DFT results

Within LAK on r2SCAN geometries, an In atom (bonded to 5 O; 3.56 Å from the defect) at an O vacancy holding two H (charge +2; as one H on metal and a hydroxyl; the missing O was bonded to 3 In; nearest metals In at 2.1 Å, In at 2.2 Å, In at 2.9 Å, Zn at 3.5 Å and In at 3.6 Å) in amorphous In-Zn-O with In:Zn = 1:5 (remark: such values missed their lab check, which had only other elements; a learned potential made the glass; the sign means little, as η is near 1) is found to have a quadrupole coupling C_Q of ¹¹⁵In of -151 MHz.

A F_O center in m-zirconia (charge 0, spin 1/2, on the O site with 3 Zr at a mean 2.09 Å, about C1 symmetry, nucleus: Zr with 7 O at 2.06 to 2.25 Å, 3.41 Å from the atom with the most spin) was studied in DD-PBE0 on HSE06 geometries (remark: hardly checked against measurements for such a metal; the orbital term is left out, and may be large; the isotropic part lacks core polarization), where its axial ⁹¹Zr hyperfine coupling b (A∥ = a + 2b) equals 1.20 MHz.

Within harmonic transition-state theory on optB88-vdW//rev-vdW-DF2, surface decomposition of SiH₃OCH(CH₃)₂* to SiH₂OCH(CH₃)₂* + H* on the Si termination of TiSi₂(111) in the C54 phase (remark: the same calculation in rev-vdW-DF2 missed its lab check on barriers) is found to have a log10 of the forward rate constant in s⁻¹ (200 °C) of 11.2, a log10 of the forward rate constant in s⁻¹ (300 °C) of 11.4, a log10 of the forward rate constant in s⁻¹ (400 °C) of 11.6, a log10 of the backward rate constant in s⁻¹ (300 °C, per site at unit coverages) of 7.5 and a log10 of the reaction probability per collision from the gas (300 °C) of -0.4.

Within optB88-vdW//r2SCAN+rVV10, the reaction [C5H7O2]* + Ru(chd)(CO)3 → [C5H7O2]Ru(chd)(CO)2* + CO (Ru(chd)(CO)3 = tricarbonyl(1,3-cyclohexadiene)ruthenium) at a full inhibitor layer of acetylacetone (enol) (bound by Hacac → C5H7O2* + ½ H2; 2.5 per nm²), less one molecule per cell, on clean ruthenium (0001) surface (slab cell with a surface area of 1.57 nm²) (remark: not checked against measurements; an unconfirmed saddle) is found to have a transition-state energy (relative to the separated reactants) of -0.26 eV and an activation barrier (from the adsorbed state) of 2.21 eV.

Within PBE0-D3(BJ)//ωB97X-D3(BJ), dissociative ionization of gas-phase BCl₂I by electron impact to give BClI⁺ + Cl + 2e⁻ (remark: not checked against measurements) is found to have a thermochemical threshold energy at 0 K of 12.07 eV.

Within transition-state theory on ωB97M(2)//PBE0-D3(BJ), the gas-phase reaction SiMe3(NMe2) + HF → SiMe2F(NMe2) + CH4 (remark: not checked against measurements; the barrier from the reactants' complex may be much higher) is found to have a log10 of the rate per molecule in s⁻¹ under 100 Pa of the co-reactant (200 °C) of -12.9, a log10 of the rate per molecule in s⁻¹ under 100 Pa of the co-reactant (300 °C) of -10.3 and a log10 of the rate per molecule in s⁻¹ under 100 Pa of the co-reactant (400 °C) of -8.5.

Within r2SCAN meta-GGA, diffusion of the Ni self-interstitial in bulk NiSi2 (remark: this method missed its lab check; a path might leave an antisite behind) is found to have a migration barrier of 1.69 eV.

the gas-phase reaction SiMe(NMe2)3 + NH3 → Si(NH2)(NMe2)3 + CH4 was studied in ωB97M(2)//PBE0-D3(BJ) (remark: not checked against measurements; the barrier from the reactants' complex may be much higher), where its activation enthalpy at 298 K (one step, from separated reactants) equals 232.3 kJ/mol.

interstitial hydrogen in amorphous InGaZnO₄ quenched at 270 K/ps (charge state +1, H forms a hydroxyl on an O with two Zn neighbours (1.98, 1.99 Å) and one In (2.13 Å), nearest other O 1.47 Å from H) was studied in r2SCAN meta-GGA (remark: a learned potential made the glass; this method's wavenumbers just missed their lab check), where its harmonic O-H stretch wavenumber equals 2466 cm-1, its O-H bond length equals 1.029 Å and its Bader charge of H equals 0.63 e.

HfO₂ + 12.5 at.% La + 6.25 at.% W (cation basis), orthorhombic Pbca, antipolar (zero stress, one Hf₂₆La₄W₂O₆₄ special quasirandom structure (SQS)) was studied in HSE06 on r2SCAN+rVV10 geometries (remark: not checked against measurements), where its energy relative to the polar Pca21 phase equals 7.6 meV per formula unit.

palladium cluster (n = 5) on a bare GaN(101̄0) substrate (most stable configuration found, no reaction with the surface) was studied in GGA-PBEsol (remark: the same calculation in r2SCAN+rVV10 missed its lab check), where its binding energy per atom against isolated adatoms (positive if bound) equals 0.61 eV, its energy to detach one atom as an isolated adatom equals 1.29 eV, its energy per atom relative to the bulk metal equals 0.96 eV, its binding energy per atom against free atoms (positive if bound) equals 3.49 eV and its energy to split into adsorbed clusters of 3 and 2 atoms equals 1.57 eV.

Within B3LYP-D4/C-PCM, the third transition state in the aqueous cleavage of the Si-Si bond of Si(GeH3)(SiH3)(OH)-SiH3 (a cluster model of SiGe) by F⁻ (3 further explicit waters, etchant at 1 mol/L, associative path; at this point: H transfer) is found to have a Si-Si distance (bond to the leaving group) of 4.045 Å and a magnitude of the imaginary frequency of 900 cm-1.

Within ωB97M-V//r2SCAN+rVV10, the reaction O-H* + O-BCl2* → (O)2BCl* + HCl (later ligand exchange; following O-H* + BCl3 → O-BCl2* + HCl; the grafted B is bonded to one O and one OH of the surface) on amorphous SiO2 with 4.1 OH per nm² (1.45 nm² cell) (remark: r2SCAN+rVV10 missed its lab check on barriers; one patch of a glass that a learned potential made) is found to have an activation barrier of 0.64 eV and a reverse barrier (from the adsorbed products) of 0.94 eV.

Within r2SCAN+rVV10, a stack of two oppositely oriented PtSe₂ monolayers halfway between the AbC AcB and AbC BaC arrangements (compressed along the stacking direction at 1 GPa, stacking written bottom first, anions in caps) (remark: not checked against measurements) is found to have an energy (enthalpy) relative to AbC AcB stacking of 35.30 meV per unit cell and an interlayer spacing between the facing atomic planes of 2.964 Å.

Within HSE06 on r2SCAN+rVV10 geometries, wurtzite Al₀.₇₅Sc₀.₂₅N co-doped with Zn on 8.33% of cation sites and O on 8.33% of anion sites (no applied stress, one quasirandom Al₃₂Sc₁₂Zn₄N₄₄O₄ supercell, single-domain homogeneous reversal by way of the h-BN-type structure) (remark: not checked against measurements) is found to have a switching barrier of 134.4 meV per formula unit.

an added fluorine atom in amorphous Ru₅₀Ta₅₀ (for 50% equilibrium filling of the most stable site under ideal F₂ gas, averaged over the simulated samples) was studied in r2SCAN meta-GGA (remark: not checked against measurements; a learned potential made the glass), where its log10 of the gas pressure in bar (25 °C) equals -65.2, its log10 of the gas pressure in bar (100 °C) equals -50.4 and its log10 of the gas pressure in bar (400 °C) equals -24.1.